First-principles data

Calculations on the cubic Mo$_3$Ni$_{20}$B$_6$ (1 1 1) surface (space group Fm$\bar{3}$m) (ISPIN = 1) with DFT (PBEsol) yield a surface energy σ of 2.5 J/m2.
With HSE06 hybrid DFT, we obtain for monoclinic WS$_4$ (space group C2/c) a calculated smallest valence-to-conduction band separation at the same k-point of 1.88 eV and a calculated SOC-corrected band gap of 1.86 eV.